Calculated properties

| formula | space group | system | method | remark | result |
|---|---|---|---|---|---|
| Ti2GaAl | Cmmm | ε_biax = -1.5% in the (100) plane | GGA-PBEsol | doubtful | maximum first-shell Ga–neighbour separation r_max 2.817 angstrom |
| MgZnGe2O6 | R3 | - | HSE03 | - | calculated bandgap energy 4.3 eV |
| SnSiO4 | C222_1 | - | GGA-PBE | - | calculated bandgap energy 3.0 eV |
| Ta4VC5 | R-3m | - | PET-OMAD-S (machine-learned potential) | - | elastic stiffness coefficient c44 215.0 GPa |
| VMnNi6 | Pmm2 | - | PW91 | - | average DOS within approximately ±0.2 eV of the Fermi level 0.816 states/eV per atom; spin polarisation near the Fermi level -0.27 %; largest single-site spin moment (m_max) 2.929 μB |
| RuPb2TaO6 | Fm-3m | - | r²SCAN | - | average DOS within approximately ±0.2 eV of the Fermi level 0.309 states/eV per atom; spin polarisation near the Fermi level -99.77 %; largest single-site spin moment (m_max) 0.800 μB |
| TaNbO5 | Pmm2 | - | MACE-MPA-0 (machine-learned potential) | - | average volume per atom 14 Å3/atom |
| WSnS4 | Imma | - | LAK | - | average DOS within approximately ±0.4 eV of the Fermi level 0.346 states/eV per atom |
| HfTa2NbO8 | Imm2 | ε_biax = +0.8% in the (100) plane | r²SCAN | - | average volume per atom 12 Å3/atom |
| Sn3SSe5 | - | sheet, +1% biaxial strain in its plane | PET-OMAD-S (machine-learned potential) | - | strain energy 1.959 meV per atom; average in-plane stress σ2D (+ tensile, − compressive) 0.740 N/m |
| BST50 (BaSrTi2O6) | Fm-3m | ε_biax = +1.2% in the (001) plane | GGA-PBEsol | - | average volume per atom 12 Å3/atom |
| Ag3CdNiSe4 | P-43m | uniaxially strained by +1% along [001] | GGA-PBE | - | crystallographic density Dx 5.887 g cm⁻³; average nearest-neighbor distance 2.566 angstrom; shortest Se–neighbor distance in the first coordination shell 2.498 angstrom; maximum first-shell Se–neighbour separation r_max 2.797 angstrom; average strain perpendicular to the loading direction -0.432 % |